| Formula | Functional | Shortest adatom–Co bond length at the saddle point of the hop with the lowest activation energy [Å] | Height above the topmost atom of the clean surface at the saddle point of the lowest-barrier hop [Å] | Bader charge at the transition state for the most favourable hop [e] | Unsigned Hirshfeld spin moment of the adatom in the transition state for the easiest hop [Bohr magnetons] |
|---|---|---|---|---|---|
| a single Ge adatom on bare CoSi2(111), ending in a Si-Co-Si trilayer | r²SCAN+rVV10 | 2.36 | 1.64 | 0.26 | 0.00 |